First-principles data

When the fragmentation CH₂OH(a) → CH₂(a) + OH(a) on (101̄1)-oriented ε-TaN with nitrogen termination is calculated with r2SCAN+rVV10//rev-vdW-DF2 (remark: not checked against measurements), the reaction energy with each species adsorbed separately is -2.26 eV.

When the reaction C4H9S* + H2O → BuSH + OH* at a full inhibitor layer of butanethiol (bound by BuSH + OH* → C4H9S* + H2O; 2.7 per nm²) on amorphous TiO₂ surface bearing 4.1 OH groups per nm² (1.46 nm² cell, gas at 10 Pa) is calculated with transition-state theory on ωB97M-V//r2SCAN+rVV10 (remark: r2SCAN+rVV10 missed its lab check on layers' densities and losses; one patch of a glass that a learned potential made), the activation energy for reaction out of the adsorbed state from the Arrhenius equation at 250 °C is 0.60 eV, the lg(k/s⁻¹) for the reaction starting from the adsorbed state, 250 °C is 6.7, the log10 of the rate constant of the reverse reaction in s⁻¹ at 250 °C is 5.6, the E_a,des of the gaseous product at 250 °C (Arrhenius) is 0.89 eV, the decadic logarithm of the rate constant for release of the gaseous product from the surface in s⁻¹ at 250 °C is 8.7 and the log10 of the reaction probability at 250 °C is -2.3.

When WCl5 adsorbed on a full inhibitor layer of acetic acid (bound by AcOH + NH2* → C2H3O2* + NH3; 4.3 per nm²) on amorphous Si3N4 with 4.3 NH2 and 4.3 NH per nm² (1.16 nm² cell, gas at 10 Pa) is calculated with transition-state theory on rev-vdW-DF2//r2SCAN+rVV10 (remark: not checked against measurements; one patch of a glass that a learned potential made; the slab has a lower form; with estimated vibrations), the log10 of the equilibrium site occupancy (fraction of sites) by the intact molecule at 400 °C, neglecting reactions is -7.4.

When the gas-phase reaction SeH(SMe) → Se + MeSH is calculated with CCSD(T)//PBE0-D3(BJ) (remark: not checked against measurements), the molar enthalpy of reaction, Δ_rH_m, at 298 K is 178.0 kJ/mol.

We ran RPBE-D3//r2SCAN+rVV10 on H2O adsorbed on hydroxylated MgO(111), with 13.1 bridging OH per nm² (coverage 1.09 per nm², intact) (remark: not checked against measurements) and found that its adsorption energy E_ads (negative = exothermic) is -0.50 eV.

When polar orthorhombic HfO₂ (space group Pca2₁) ((111) film at 0% biaxial strain, uniform polarization reversal through the tetragonal structure) is calculated with PBEsol (remark: not checked against measurements), the transition-state energy for polarization switching, relative to the initial polar state is 80.4 meV per formula unit and the ferroelectric polarization P_s along c, half of the total reversal 2P_s is 54.4 μC cm⁻².

When Cu (Fm3̄m, #225) (under a constant hydrostatic pressure of 4 GPa, in tension along [100], other stresses relaxed, stress and strain counted from the hydrostatic state) is calculated with r²SCAN, the transverse strain ε_[010] under an applied tensile strain of 1% is -0.4 %, the transverse strain ε_[010] under an applied tensile strain of 2.5% is -1.0 %, the transverse strain ε_[010] under an applied tensile strain of 5% is -1.9 % and the transverse strain ε_[010] under an applied tensile strain of 7.5% is -2.6 %.

When CO2 adsorbed on fluorinated β-Ga2O3(010), with 2.9 terminal F and 8.7 bridging F per nm² (coverage 0.73 per nm², intact) is calculated with rev-vdW-DF2//r2SCAN+rVV10 (remark: not checked against measurements; the surface is metastable, as it has a lower form), the adsorption energy E_ads (negative = exothermic) is -0.45 eV.

When an O atom (bonded to 2 In, 1 Ga and 1 Zn; 2.54 Å from the defect) at interstitial H (charge -1; as a hydroxyl; nearest metals In at 2.4 Å, In at 2.6 Å, In at 2.6 Å, Ga at 2.7 Å and In at 3.0 Å) in amorphous mixed oxide of indium, gallium and zinc in the atomic proportions 5:1:3 is calculated with LAK on r2SCAN geometries (remark: such values missed their lab check; a learned potential made the glass; the structure isn't a minimum in HSE06; it may ionize in a larger cell; metals trap two of the electrons, and in HSE06 such forms are almost never as stable as charge +1), the oxygen-17 quadrupolar coupling C_Q is -3.02 MHz.

When the gas-phase dissociation PdMe⁺ → Pd⁺ + CH3 is calculated with ωB97M-V//ωB97X-D3(BJ) (remark: not checked against measurements), the energy change on dissociation at 0 K is 2.11 eV.

When the aqueous cleavage of the Si-N bond of Si(NHSiH3)2F-NHSiH3 (a cluster model of silicon nitride) by water (helped by NH3) (3 further explicit waters, etchant at 1 mol/L, associative path) is calculated with ωB97M-V/C-PCM//B3LYP-D4 (remark: this method missed its lab check; the change with temperature is unreliable; a lower path may exist; ωB97M-V's Si-N barriers are far below those from measured etch rates), the log₁₀(k_TST/s⁻¹) per bond (80 °C, [etchant] = 1 M) is 2.7.

When the reaction O-H* + O-AlMeCl* → (O)2AlCl* + CH4 (later ligand exchange; following O-H* + AlMe2Cl → O-AlMeCl* + CH4; the grafted Al is bonded to one O and one OH of the surface) on amorphous InGaZnO₄ with 6.9 OH groups per square nanometer (1.16 nm² cell) is calculated with r2SCAN+rVV10 (remark: this method missed its lab check on barriers; one patch of a glass that a learned potential made), the barrier height is 1.30 eV and the E_b,rev referenced to the adsorbed products is 0.92 eV.